RPBE on r2SCAN geometries predicts that Mo on Zr's site at the I2 stacking fault on (0001) in Zr (P63/mmc) (remark: not checked against measurements; a lower structure may be missing) has a segregation energy at the site closest to the fault plane (negative = bound) of -0.100 eV and a segregation energy at the lowest-energy site near the fault (negative = bound) of -0.174 eV.
PBEsol on r2SCAN geometries predicts that Ir on Ru's site at the coherent twin boundary on (10-12) in Ru (P63/mmc) (remark: not checked against measurements) has a segregation energy E$_{seg}$ at the fault-plane site with the smaller atomic volume, negative if segregation is favourable of 0.074 eV and a segregation energy at the lowest-energy site near the fault (negative = bound) of 0.017 eV.
PBEsol on r2SCAN geometries predicts that W on Al's site at the top of the slip by 1/6[11-2] on (111) in aluminum (Fm$\bar{3}$m) (remark: not checked against measurements; the reference site may not be converged) has a segregation energy at the site closest to the fault plane (negative = bound) of 0.191 eV and a segregation energy at the lowest-energy site near the fault (negative = bound) of -0.013 eV.
HSE06 on r2SCAN geometries (VASP) gives interstitial Cu at the antiphase boundary on (110) in gallium arsenide (F$\bar{4}$3m) (after sliding sideways from the ideal structure, charge +1) (remark: not checked against measurements) an E$_{seg}$ at the most favorable fault site, negative for attraction to the fault of -0.045 eV.
PBEsol on r2SCAN geometries gives Co on Al's site at the top of the slip by [001] on (110) in RuAl (Pm-3m) (remark: not checked against measurements; the reference site may not be converged; this method finds another magnetic state; the straight path's top, though a path that relaxes sideways is lower) a segregation energy at the site closest to the fault plane (negative = bound) of 0.493 eV and a segregation energy at the lowest-energy site near the fault (negative = bound) of 0.011 eV.
r²SCAN predicts that Mn on Au's site at the intrinsic stacking fault on (111) in Au (Fm-3m) (remark: not checked against measurements) has a segregation energy at the site closest to the fault plane (negative = bound) of 0.013 eV and a segregation energy at the lowest-energy site near the fault (negative = bound) of -0.002 eV.
r²SCAN predicts that Ga on Ta's site at the top of the slip by 1/2[1-11] on (110) in tantalum (Im$\bar{3}$m) (remark: not checked against measurements) has a segregation energy at the site closest to the fault plane (negative = bound) of -0.174 eV and a Δγ per 1% of sites (dilute random solution estimate) of -2.9 mJ/m².
PBEsol on r2SCAN geometries predicts that Mo on W's site at the top of the slip by 1/2[1-11] on (110) in tungsten (Im$\bar{3}$m) (remark: not checked against measurements) has a segregation energy at the site closest to the fault plane (negative = bound) of -0.036 eV.
r2SCAN (VASP) predicts that Sc on Si's site at the intrinsic stacking fault on (111) in Si (Fd-3m) (charge -1) (remark: not checked against measurements) has a segregation energy at the site closest to the fault plane (negative = bound) of -0.160 eV.
r²SCAN gives O on N's site at the I2 stacking fault on (0001) in gallium nitride (P6$_{3}$mc) (charge +1) (remark: not checked against measurements) a dopant segregation energy at the site closest to the fault plane, taken from the side of the polar fault with the lower dopant energy, negative values meaning segregation is favored of 0.084 eV and a minimum segregation energy over sites near the planar fault, for the side of the polar fault on which the defect has the lower energy, negative if bound to the fault of 0.004 eV.
r²SCAN predicts that O on Si's site at the antiphase boundary on (110) in silicon carbide (F$\bar{4}$3m) (after sliding sideways from the ideal structure, charge 0) (remark: not checked against measurements) has a segregation energy at the site closest to the fault plane (negative = bound) of -4.220 eV.
BEEF-vdW on rescaled rev-vdW-DF2 geometries predicts that a single O-for-Si substitution 3.0 Å under the mixed Co–Si termination of CoSi(100) (O relaxes off the site) (remark: the same calculation in rev-vdW-DF2 missed its lab check on pure metals) has a segregation energy relative to the equivalent site 4.4 Å below the surface (negative if this site is favored) of -0.46 eV.